Computed values

A Zn atom (bonded to 4 O; 2.83 Å from the defect) at interstitial H (charge -1; as a hydroxyl; nearest metals Ga at 2.4 Å, Zn at 2.6 Å, Zn at 2.7 Å, Zn at 2.8 Å and Zn at 2.8 Å) in amorphous Ga-Zn-O with Ga:Zn = 1:5 was studied in HSE06 on r2SCAN geometries (remark: such values missed their lab check; a learned potential made the glass; metals trap two of the electrons, and in HSE06 such forms are almost never as stable as charge +1; includes a lasting rearrangement of the glass), where its quadrupole coupling C_Q of ⁶⁷Zn equals 26.2 MHz.
AlCpCl2(ads) → AlCpCl(ads) + Cl(ads) on Al/Ir-terminated IrAl (110) was studied in r2SCAN+rVV10//rev-vdW-DF2 (remark: the same calculation in rev-vdW-DF2 missed its lab check; an adsorbate's ring lies on the surface, and has nearly left its metal; the saddle has no imaginary mode on a rigid slab), where its activation barrier from the adsorbed reactant equals 0.31 eV.
an MFM capacitor at V = 0 (film: Pca21 Hf$_{0.5}$Zr$_{0.5}$O$_2$ (001), both electrodes: TiN (111) with Ti termination) (8 cation planes thick, ordered alloy, rock-salt TiN strained to fit the film, abrupt single-domain model, polarization counted from cubic fluorite, with 1 O removed for each outermost cation at its top interface, at the bottom electrode) was studied in RPBE on r2SCAN+rVV10 geometries (remark: the same calculation in r2SCAN+rVV10 missed its lab check; a band edge is near the Fermi level in r2SCAN+rVV10, so carriers may spill into the film; electrons in the film probably pin an interface's barrier; includes any change in the interface's bonding), where its change in the electron barrier on polarization switching (pointing away from the electrode minus toward it) equals 0.38 eV.
An O atom (bonded to 1 In and 2 Ga; to 2 In and 2 Ga without the defect; 2.52 Å from the defect) at an O vacancy (charge +2; the missing O was bonded to 3 Ga; nearest metals Ga at 2.3 Å, Ga at 2.3 Å, Ga at 2.9 Å, Zn at 3.0 Å and Ga at 3.0 Å) in amorphous In-Ga-Zn oxide (In:Ga:Zn = 1:4:1) was studied in LAK on r2SCAN geometries (remark: such values missed their lab check; a learned potential made the glass; includes a lasting rearrangement of the glass), where its quadrupole coupling C_Q of ¹⁷O equals 4.05 MHz.
Within r2SCAN+rVV10, an isolated SnO$_2$(001) slab of 2 cation planes built from the α-PbO$_2$-like Pbcn phase (pristine surface, indexed using lattice parameters 4.7, 5.7 and 5.2 Å) (remark: not checked against measurements; the film left that phase as it relaxed, and what it became depends on the search) is found to have an effective coordination number in cation layer 1 (counted from the surface, mean of both faces) of 4.8.
Within PBEsol on r2SCAN geometries, NbAl$_3$ (#139) is found to have a formation energy of -0.4 eV per atom.
Within r2SCAN+rVV10//rev-vdW-DF2, Cl/Mo$_3$Si(110) (adatom, Si-terminated surface, preadsorbed O at 8.9 nm⁻²) (1.35 nm² of surface per periodic cell) (remark: the same calculation in rev-vdW-DF2 missed its lab check on clean surfaces; the surface itself rearranges; the layer has a lower arrangement that the search missed) is found to have an adsorption energy (negative if bound) of -3.62 eV.
Within HISS, Al$_2$O$_3$/Al$_{0.25}$Ga$_{0.75}$N(0001) interface with a nearby aluminum vacancy (depth 6.0 Å in Al$_{0.25}$Ga$_{0.75}$N, interface 1 = Ga-polar (0001) Al$_{0.25}$Ga$_{0.75}$N meeting Al$_2$O$_3$, 4 N nearest neighbours) (remark: one site in one model; the same calculation in HSE06 missed its lab check) is found to have an effective correlation energy U (charge -1) of 0.67 eV and an effective correlation energy U (charge -2) of 0.44 eV.
Al diffusion along the coincidence interface of Cu(111) with two sheets of graphene (matched at 12:13 surface cells, rotated by 16.1°, graphene strained by -1.5% and -1.5%) was studied in r2SCAN+rVV10 (remark: the same calculation in r2SCAN missed its lab check; an idealized interface), where its energy of the substitutional Al above the most stable state of Al there equals 0.00 eV, its energy of the pair of substitutional Al and a vacancy on Cu sites above the most stable state of Al there equals 0.96 eV and its energy of the Al interstitial or interstitialcy above the most stable state of Al there equals 0.92 eV.
Within r2SCAN with half a core hole, an O atom (neighbours Ga at 1.98 Å (which has 5 O), In at 2.11 Å (6 O), In at 2.16 Å (6 O), In at 2.19 Å (6 O)) in amorphous In-Ga oxide (In:Ga = 2:1) (defect-free, quenched sample 5, 1 eV broadening, energy scale calibrated to ZnO's measured peak) (remark: such values missed their lab check; a learned potential made the glass) is found to have an onset of the O K-edge absorption (where the cross-section reaches 0.25 Mb) of 532.23 eV, a centroid of the O K-edge absorption (over 528 to 548 eV) of 538.78 eV, a peak energy of the O K-edge absorption (1st of 3 peaks) of 534.4 eV, a peak energy of the O K-edge absorption (2nd of 3 peaks) of 538.4 eV and a peak energy of the O K-edge absorption (3rd of 3 peaks) of 540.5 eV.
Within PBEsol ΔSCF on r2SCAN+rVV10 geometries, a Ga atom (in C2H6GaO3; bonded to O and C, and to 2 O of the surface) of the adsorbed product of the step O-GaMe2* + O3 → O-GaMe(OOOMe)* (earlier: GaMe3 binds at O-H and loses Me as CH4) on (101) surface of α-cristobalite SiO$_2$ with a single-silanol density of 4.9 nm⁻² (surface coverage 0.61 nm⁻²) (remark: not checked against measurements; the product may have lower forms) is found to have a core-level Ga 2p3/2 binding-energy shift (relative to Ga bonded to 3 C in gaseous GaMe3) of 0.23 eV.
Hf–O bond cleavage by F⁻ in the hafnium silicate cluster model Hf(OSiH$_3$)$_2$(OH)-OSiH$_3$ in aqueous solution (1 M etchant, 3 more waters treated explicitly, bond from the metal to the incoming group forms first) was studied in LC-ωPBE-D3(BJ)/SMD//B3LYP-D4 (remark: this method missed its lab check; includes the metal's uptake of water; the metal may hold too few waters; forms with a further bridge, which can be much lower, were left out), where its Gibbs energy of the product complex relative to the separated reactants (25 °C) equals -45.4 kJ/mol.
the surface reaction Si$_3$H$_8$* → SiH$_3$SiH$_2$SiH$_2$* + H* over CoSi(100) (Co/Si termination) at an iPr-dad coverage of 0.6 per nm² (1.56 nm² cell, iPr-dad: 1,4-diisopropyl-1,4-diazabutadiene) was studied in rev-vdW-DF2 (remark: this method missed its lab check on clean surfaces' barriers; an adsorbed state may be short-lived), where its reverse activation barrier from the separately adsorbed products equals 0.89 eV.
Within PBEsol on r2SCAN geometries, Be diffusion via vacancies in NbB$_2$ (#191) (occupying the Nb lattice site, associated with a missing Nb atom) (remark: the same calculation in r2SCAN missed its lab check) is found to have an activation energy of diffusion at a fixed vacancy concentration of 5.08 eV.
Within RPBE//r2SCAN+rVV10, the reaction F(g) → F(surface) on initially bare Ag(111), after adsorbing 27.8 F per nm² (0.86 nm² cell) (remark: r2SCAN+rVV10 missed its lab check; a rebuilt layer, which a real surface needn't reach) is found to have a mean reaction energy (from zero up to this coverage) of -2.86 eV.
Within r2SCAN on r2SCAN+rVV10 geometries, Al impurity replacing Hf at the 180° DW on (010) in the polar o-phase (Pca2_1) of HfO$_2$ (polar layers in register with the tetragonal pattern kept, -2% biaxial strain normal to the polar axis, -1 charge state, defect at non-polar parent-cell coordinates (0, 0, 0), one defect per 52 Å² wall area, wall motion without O leaving its cation tetrahedron) (remark: not checked against measurements) is found to have a barrier for the same area of wall without the defect of 0.190 eV.
Within RPBE on rescaled r2SCAN geometries, B trapped at a vacancy of Ni in Ni2Al3 (P-3m1) (B next to 8 Al and 3 Ni, including the vacancy's formation, B taken from α-rhombohedral B, removed Ni referred to the pure element) (remark: not checked against measurements) is found to have a solution energy (without zero-point energy) of 2.52 eV.
Within r2SCAN+rVV10 on rescaled rev-vdW-DF2 geometries, Al-terminated Al$_3$Ta(110) with one Ta atom 1.3 Å below the surface replaced by Pd (remark: the same calculation in rev-vdW-DF2 missed its lab check on pure metals) is found to have a substitution energy (Pd taken from solid Pd, Ta returned to solid Ta) of 0.31 eV and a segregation energy (from the like site 4.0 Å deep, negative if this site is favored) of 0.03 eV.
Within HSE06-D3(BJ)//r2SCAN+rVV10, the reaction CCl4(g) → CCl3* + Cl* (dissociative adsorption; CCl3 goes to the As atom and Cl to the Ga atom) at the two atoms of one dimer (bare Ga and bare As) on bare GaAs (001) face with the α variant of the centered 4×4 reconstruction (for the centre dimer of a block in a cell of 1.28 nm²) (remark: r2SCAN+rVV10 missed its lab check on barriers) is found to have an activation barrier (from the adsorbed state) of 0.64 eV, a transition-state energy (relative to the separated reactants) of -0.08 eV, a reverse barrier of 1.99 eV and an overall barrier (largest rise from any state to a later one) of 0.64 eV.
Within HSE06 on r2SCAN geometries, an O atom (bonded to 3 In; 2.05 Å from the defect) at an O vacancy holding two H (charge +2; as one H on metal and a hydroxyl; the missing O was bonded to 2 In and 2 Ga; nearest metals Ga at 1.8 Å, In at 2.4 Å, Ga at 2.4 Å, In at 2.4 Å and Ga at 3.4 Å) in amorphous In-Ga oxide (In:Ga = 3:1) (remark: such values missed their lab check; a learned potential made the glass) is found to have a quadrupole coupling C_Q of ¹⁷O of 3.04 MHz.
Within optB88-vdW//rev-vdW-DF2, the elementary step SiH$_3$Cl* → SiH$_2$Cl* + H* on tetragonal MoSi$_2$(112) (Si termination) with C$_6$H$_6$ pre-adsorbed at 1.8 per nm² (1.65 nm² of surface per periodic cell) (remark: the same calculation in rev-vdW-DF2 missed its lab check on clean surfaces' barriers; DFT didn't follow the whole path; the clean surface's cell may differ in width) is found to have an energy of the transition state less that on the clean surface, both relative to the gas of -0.11 eV.
the SiH$_2$Cl$_2$* → SiH$_2$Cl* + Cl* step on a NiSi(111) slab with Ni/Si termination and 1.9 Me-amd per nm² already adsorbed (1.54 nm² cell, Me-amd: N,N'-dimethylacetamidinate) was studied in r2SCAN+rVV10//rev-vdW-DF2 (remark: the same calculation in rev-vdW-DF2 missed its lab check on clean surfaces' barriers; the layer rearranges into a higher form than its reference, and a lower one may exist; the search may have missed a lower arrangement of the layer; getting through the layer probably has a higher barrier; an earlier saddle may be higher; the top lies below the separated reactants or products), where its reverse activation barrier from the separately adsorbed products equals 0.83 eV.
Within r²SCAN, one additional S atom incorporated in an amorphous MoN matrix (in one cell, at the most stable site, with nearby atoms Mo 2.32, Mo 2.41, Mo 2.53, Mo 2.58, N 2.63, N 2.64 Å away) (remark: a most stable site has a host atom moved to another place, and a lower one may have been missed; a learned potential made the glass) is found to have a Bader charge of S of -0.80 e, a rough partial volume of S of 11.7 Å³ and a largest displacement of a host atom (one of N) of 2.95 Å.
hydrogen interstitial (H_i) in a-In-Hf-Zn-O with In:Hf:Zn = 3:1:2 (mean value over the sites) was studied in HSE06 + transition-state theory with r2SCAN prefactors (remark: a learned potential made the glass; not checked against measurements), where its log10 of the lowest-barrier hop's rate per second (charge +1, the proton moves to another O, at 100 °C) equals 5.3 and its log10 of the lowest-barrier hop's rate per second (charge +1, the proton moves to another O, at 250 °C) equals 7.5.